First-principles data

When the (110) facet of AuGeP2 [No. 122] (5.9 Å film) is calculated with TASK, the work function φ is 5.1 eV.

When CuAuAgZn4 [P2/m] is calculated with PET-OMat-S (machine-learned potential), the bulk modulus B_0 is 85 GPa.

When Ga2HgPo4 [No. 121] is calculated with DFT-PBEsol (remark: without LO-TO splitting), the highest optical phonon frequency at Γ is 195 cm-1.

We ran r²SCAN+D3(BJ)+SOC on the (110) surface of HfGe [Cmcm] (10.4 Å film) and found that its work function φ is 3.2 eV.

We ran DFT (r2SCAN) on the (100) facet of Mg3MoN4 [No. 12] (9.0 Å film) and found that its γ_surf is 0.7 J/m^2.

When FrLiPo [No. 129] is calculated with optB86b-vdW, the m_e* is 0.14 m_0.

We ran PET-OMat-S (machine-learned potential) on O5TiW [No. 8] (remark: without LO-TO splitting) and found that its highest optical phonon frequency at Γ is 825 cm-1.

When Hf replacing Ta (Hf_{Ta}) in Cu2Ta [No. 191] (1 in 12) is calculated with hybrid DFT (HSE06), the density of states within about 0.4 eV of the Fermi energy is 0.220 states/eV per atom.

We ran hybrid DFT (HSE06) on the (10-11) facet of Ag2Pd3Y3 [No. 193] (4.4 Å film) and found that its density of states within about 0.2 eV of the Fermi energy is 0.456 states/eV per atom.

When C15 Co2Y is calculated with DFT (r2SCAN), the a-axis length is 7.174 angstrom. Experimentally, Co2Y (Fd-3m) has a = 7.221 Å (MgCu2 type).

We ran DFT-PBEsol on the (110) facet of ordered IrIn0.5Ga0.5 [No. 123] (6.3 Å film) and found that its density of states within about 0.2 eV of the Fermi energy is 0.779 states/eV per atom.

When WNi4 [I4/m] is calculated with hybrid DFT (HSE06), the density of states within about 0.4 eV of the Fermi energy is 0.527 states/eV per atom.

When the (0001) surface of Fe3Si [P63/mmc] (8.1 Å film) is calculated with HSEsol (remark: doubtful), the work function φ is 4.9 eV.

We ran DFT-PBEsol on AlIn4Mn6SnZr [No. 187] and found that its cell volume per atom is 16 Å^3/atom.

When the (11-20) surface of LaIrAl2 [R3m] (10.9 Å film) is calculated with HISS+SOC, the work function φ is 3.9 eV.

When the (101) surface of Hf5AlPb2 [I4/mcm] (9.8 Å film) is calculated with hybrid DFT (HSE06), the density of states within about 0.2 eV of the Fermi energy is 0.667 states/eV per atom.

When a neutral missing Ge atom (V_{Ge}) (5-fold site) in Fe2Ge3 [No. 116] (40-atom cell, Ge-rich) is calculated with DFT (r2SCAN) (remark: doubtful: the cells may be in different spin or electronic states, so their differences needn't come from the stated change), the defect formation enthalpy ΔH_f is 0.1 eV.

When a neutral missing Cu atom (V_{Cu}) in Al4CuMo [No. 139] (24-atom cell) is calculated with DFT (r2SCAN), the average outward movement of the atoms coordinating the defect site is -0.025 angstrom and the largest host-atom relaxation distance is 0.045 angstrom.

We ran r²SCAN+rVV10 on VMo2CrN4 [P-6m2] and found that its density of states within about 0.2 eV of the Fermi energy is 0.449 states/eV per atom.

When Co3Fe2Pt3 [No. 47] is calculated with DFT (r2SCAN) (remark: doubtful), the density of states within about 0.4 eV of the Fermi energy is 0.605 states/eV per atom.

When the (110) facet of FeGaMnNi [No. 216] (4.0 Å film) is calculated with PBEsol+SOC, the computed energy band gap is 0.0 eV.

When Ti3Ir2Ga3 [P-62m] is calculated with DFT (r2SCAN), the density of states within about 0.4 eV of the Fermi energy is 0.419 states/eV per atom.

We ran PET-OMAD-S (machine-learned potential) on AuTiZn2 [No. 225] and found that its softest optical mode frequency at q = 0 (negative if unstable) is 124.7 cm-1.

We ran PET-OMat-S (machine-learned potential) on the (010) surface of SrAg2InGa [Imm2] (6.7 Å film) and found that its γ_surf is 0.7 J/m^2.